First-principles data

Crystal, Symmetry, System, Method, Result
Zr4Co3NiSi4, Pm, under +2.25% shear between [010] and [001], DFT-PBEsol, mean density of states in a window of roughly ±0.4 eV centred on EF 0.706 states/eV per atom; strain-induced change in total energy 2.869 meV per atom; τ 2.817 GPa
Mn5CoSn6, Immm, -, hybrid DFT (HSE06), mean density of states in a window of roughly ±0.4 eV centred on EF 0.348 states/eV per atom; spin polarization near EF 1.67 %; maximum atom-resolved spin moment 4.161 μB